First-principles data

antifluorite Mg2Ge (Fm-3m, #225), H_i center | SCAN (remark: in a cell of 12 atoms, may include the filling of a band) | binding energy of one added H atom: -1.35 eV
Li2HgS2 (Pna21) | r2SCAN+rVV10 | bulk modulus: 23 GPa
rhombohedral Pb3WN4 (R3m, #160) | HSE06 | theoretical band gap: 2.83 eV
monoclinic Zr5Ge3Te (C2/c, #15) | r2SCAN | shear modulus: 64 GPa | Young's modulus: 163 GPa
monoclinic Na2InCr2S6 (C2/m, #12) | r2SCAN (remark: the magnetic order is undecided) | largest atomic moment: 2.67 μB | magnetisation: 0.26 T | size of the spin polarisation at Fermi level: 97 % | lead of parallel spins over the best other order: 4 meV per magnetic atom
Hg2Cd3O4(OH)Cl (C2/m) | r2SCAN+rVV10 | density: 7.76 g/cm³ | energy above competing phases: 33 meV/atom | cohesive energy: 2.95 eV/atom
tetragonal Cs2AgYBr4Cl2(110) surface (I4/mmm, #139) | r2SCAN+rVV10 | surface energy: 0.29 J/m²
trigonal MgBe2N2 (P-3m1, #164) | HSE06 | complexity factor of the holes in HSE06: 1.7 | hole mass in HSE06, in the lightest direction: 1.02 mₑ | hole mass in HSE06, in the heaviest direction: 2.73 mₑ | least vertical distance from the holes' band to the next, near its edge, in HSE06: 0.01 eV | assured complexity factor of the holes in HSE06: 1.7 | assured density-of-states mass of the holes in HSE06: 1.85 mₑ